Simulation summary

PBEsol gives Mo2W3Ni (space group Amm2) (at 8 GPa) a density of 15.32 g/cm³ and a mean distance to the nearest neighbour of 2.638 Å.
PBEsol gives CdCr2GeO6 (space group R3) a density of 6.203 g/cm³, a mean distance to the nearest neighbour of 1.948 Å, a lattice constant a of 5.102 Å, a lattice constant c of 13.72 Å and a mean distance from the Ge site to its 6 nearest neighbours of 1.929 Å.
PBEsol gives GdYSb2 (space group R-3m) a density of 7.003 g/cm³, a mean distance to the nearest neighbour of 3.070 Å, a lattice constant a of 4.346 Å, a lattice constant c of 21.29 Å and a mean distance from the Sb site to its 6 nearest neighbours of 3.073 Å.
r2SCAN gives HfSi5C3Ge3 (space group P3m1) a density of 5.223 g/cm³, a mean distance to the nearest neighbour of 2.092 Å, a lattice constant a of 3.074 Å, a lattice constant c of 22.25 Å and a mean distance from the Hf site to its 10 nearest neighbours of 2.964 Å.
r2SCAN gives YNi2B2 (space group Fddd) a density of 6.187 g/cm³, a mean distance to the nearest neighbour of 2.109 Å, a lattice constant a of 5.808 Å, a lattice constant b of 9.066 Å, a lattice constant c of 9.293 Å and a mean distance from the Ni site to its 4 nearest neighbours of 1.984 Å.
r2SCAN predicts that MoGe2 (space group P6222) has a density of 8.876 g/cm³, a mean distance to the nearest neighbour of 2.648 Å, a lattice constant a of 4.807 Å, a lattice constant c of 6.767 Å and a mean distance from the Mo site to its 10 nearest neighbours of 2.725 Å. Measurements on MoGe2 (β, MoSi2 type, I4/mmm) find a density of 8.91 g/cm³ (X-ray).
r2SCAN gives Ag4SbBi (space group F-43m) a density of 9.936 g/cm³, a mean distance to the nearest neighbour of 2.986 Å, a lattice constant a of 7.987 Å and a mean distance from the Sb site to its 16 nearest neighbours of 3.348 Å.
r2SCAN predicts that PbMg2SeTe2 (space group Cm) has a density of 4.701 g/cm³, a mean distance to the nearest neighbour of 2.721 Å, a lattice constant a of 15.38 Å, a lattice constant b of 4.457 Å, a lattice constant c of 6.482 Å and a β of the conventional cell of 110.3 °.
r2SCAN predicts that SrVFeP2 (space group I-4m2) (remark: doubtful) has a density of 4.594 g/cm³, a mean distance to the nearest neighbour of 2.542 Å, a lattice constant a of 3.822 Å, a lattice constant c of 12.69 Å and a mean distance from the V site to its 4 nearest neighbours of 2.371 Å.
r2SCAN gives TaCoSi (space group F-43m) a density of 10.17 g/cm³, a mean distance to the nearest neighbour of 2.422 Å, a lattice constant a of 5.593 Å and a mean distance from the Ta site to its 4 nearest neighbours of 2.422 Å.
r2SCAN predicts that Ba2Sr2LiZn (space group Amm2) has a density of 3.235 g/cm³, a mean distance to the nearest neighbour of 3.279 Å, a lattice constant a of 4.920 Å, a lattice constant b of 4.758 Å, a lattice constant c of 22.90 Å and a mean distance from the Sr site to its 6 nearest neighbours of 3.506 Å.
PBEsol gives Ag2SnSiTe4 (space group C2) a density of 5.538 g/cm³ and a mean distance to the nearest neighbour of 2.661 Å.
r2SCAN gives Mn3NiAl4 (space group C2/m) a density of 5.187 g/cm³, a mean distance to the nearest neighbour of 2.519 Å, a lattice constant a of 8.356 Å, a lattice constant b of 6.129 Å, a lattice constant c of 9.166 Å and a β of the conventional cell of 115.3 °.
r2SCAN gives La3AgN3 (space group P4/mmm) a density of 7.226 g/cm³, a mean distance to the nearest neighbour of 2.353 Å, a lattice constant a of 3.763 Å, a lattice constant c of 9.194 Å and a mean distance from the Ag site to its 2 nearest neighbours of 2.118 Å.
rev-vdW-DF2 predicts that Sb2O3 (space group Cmcm) has a density of 5.654 g/cm³, a mean distance to the nearest neighbour of 2.079 Å, a lattice constant a of 3.352 Å, a lattice constant b of 12.63 Å, a lattice constant c of 16.18 Å and a shortest distance from Sb to another atom of 1.951 Å. As measured, Sb2O3 (valentinite, Pccn) has a density of 5.76 g/cm³ (printed as specific gravity).
PBEsol gives Ni3Te4 (space group R-3m) a density of 8.319 g/cm³, a mean distance to the nearest neighbour of 2.562 Å, a lattice constant a of 3.711 Å, a lattice constant c of 34.47 Å and a mean distance from the Ni site to its 6 nearest neighbours of 2.600 Å.
r2SCAN predicts that TaNbCo2Ag4 (space group P-4m2) has a density of 11.21 g/cm³, a mean distance to the nearest neighbour of 2.752 Å, a lattice constant a of 4.004 Å, a lattice constant c of 7.604 Å and a mean distance from the Ag site to its 12 nearest neighbours of 2.784 Å.
PBEsol predicts that MnGa4 (space group Im-3m) (+2% biaxial strain in the (110) plane) (remark: not the ground state) has a density of 6.438 g/cm³, a mean distance to the nearest neighbour of 2.405 Å, a shortest distance from Mn to its first shell of neighbours of 2.385 Å, a longest distance from Mn to its first shell of neighbours of 2.434 Å and a strain normal to the (110) plane of -1.133 %.
r2SCAN predicts that V3GeN2 (space group P63/mmc) (remark: doubtful: a missing or small moment may come from starting with too little spin, or none) has a density of 6.614 g/cm³, a mean distance to the nearest neighbour of 2.114 Å, a lattice constant a of 2.925 Å, a lattice constant c of 17.18 Å and a mean distance from the V site to its first shell of neighbours of 2.031 Å.
r2SCAN predicts that KBaHgSb (space group P4/nmm) has a density of 5.637 g/cm³ and a mean distance to the nearest neighbour of 3.582 Å.
r2SCAN gives Sc2Ti2PSb (space group I4mm) a density of 4.975 g/cm³, a mean distance to the nearest neighbour of 2.728 Å, a lattice constant a of 3.887 Å, a lattice constant c of 14.96 Å and a mean distance from the P site to its 9 nearest neighbours of 2.732 Å.
HSE06 predicts that Be2ZnCd2SSe4 (space group Cc) (P1 order with 58% unlike pairs) has a density of 4.975 g/cm³, a mean distance to the nearest neighbour of 2.310 Å, a lattice constant a of 6.800 Å, a lattice constant b of 20.07 Å, a lattice constant c of 6.802 Å and a β of the conventional cell of 109.4 °.
PBEsol gives Sn4SO7 (space group R3) a density of 7.119 g/cm³, a mean distance to the nearest neighbour of 2.118 Å, a lattice constant a of 7.577 Å, a lattice constant c of 8.711 Å and a mean distance from the Sn site to its 7 nearest neighbours of 2.244 Å.
r2SCAN predicts that Ba2Mg2PBiO (space group Cm) has a density of 5.268 g/cm³, a mean distance to the nearest neighbour of 2.502 Å, a lattice constant a of 12.49 Å, a lattice constant b of 4.413 Å, a lattice constant c of 7.815 Å and a β of the conventional cell of 122.0 °.